Calculated properties

r2SCAN gives the (110) Ca2Ru3O8 surface [C2/m] (slab thickness = 9.9 Å) an average distance from each atom to its closest neighbor of 1.993 Å, a vertical distance between the film's topmost and bottommost nuclei of 9.114 Å and a smallest interatomic separation of 1.760 Å.
r2SCAN predicts that the (11-20) NaRhS2 surface [P-3m1] (slab thickness = 9.0 Å) has an average distance from each atom to its closest neighbor of 2.429 Å, a vertical distance between the film's topmost and bottommost nuclei of 7.397 Å and a smallest interatomic separation of 2.248 Å.
r2SCAN predicts that the (10-10) Na3As-type trisodium phosphide surface (slab thickness = 4.3 Å) has an average distance from each atom to its closest neighbor of 2.641 Å, a vertical distance between the film's topmost and bottommost nuclei of 2.824 Å and a smallest interatomic separation of 2.569 Å.
PBEsol predicts that the (100) CeAu4Zn2 surface [I4/mmm] (slab thickness = 10.4 Å) has an average distance from each atom to its closest neighbor of 2.757 Å, a vertical distance between the film's topmost and bottommost nuclei of 9.555 Å and a smallest interatomic separation of 2.641 Å.